B2PAs [I-42d, No. 122], -4.5% uniaxial strain parallel to [110]; r²SCAN+D3(BJ) (remark: doubtful); static dielectric constant: 9.3
ZrRh2 [Fd-3m, No. 227]; rSCAN (remark: doubtful: it includes the strain energy of another functional's geometry); ΔE_f: -0.65 eV/atom
LiTiRuP [F-43m, No. 216]; RPA@r²SCAN; ΔE_f: -0.65 eV/atom
Cu2SnBr6 [R-3, No. 148], at p = 4 GPa; r²SCAN+D3(BJ)-ATM; calculated E_g^dir: 0.661 eV
CdGa2Se2Te2 [C2], on the lattice of MgGa2Se2Te2; r2SCAN; static dielectric constant: 10.8
YCo [P21/m, No. 11]; PBEsol+DMFT; calculated bandgap energy: 0.00 eV
NbRuSi [P4/nmm, No. 129]; PBEsol; resistivity ρ at 300 K: 34.9 uOhm cm
MoVTe4 [P-6m2], -3% uniaxial strain along [1-100]; LDA; calculated bandgap energy: 0.00 eV